{"compound": "the fourth transition state in the aqueous cleavage of the Hf-N bond of Hf(NH2)3-NHHf(NH2)3 (a cluster model of a nitrogen-rich nitride of Hf) by HF2⁻", "system": "3 further explicit waters, etchant at 1 mol/L, a path on which the metal first binds the new group; at this point: H transfer", "method": "ωB97M-V/SMD//B3LYP-D4", "Hf-N Wiberg bond order (bond to the leaving group)": 0.30, "intrinsic atomic orbital (IAO) charge on the Hf center [e]": 1.56, "q_IAO(leaving N) [e]": -0.98}